## Ca-substituted wurtzite ZnO (50% cation-site substitution), stress-free, one quasi-random Zn24Ca24O48 cell
GGA-PBEsol results
remark: the same calculation in HSE06 missed its lab check
calculated band gap (counting any defect levels): 1.93 eV